{"formula": "LaScO3", "sg": "Imma", "xc": "r²SCAN", "ΔH_f [eV/atom]": -3.83}
{"formula": "Pb4As2ClBr", "sg": "P2/m", "xc": "HSE06", "atomic volume [A^3/atom]": 30.3}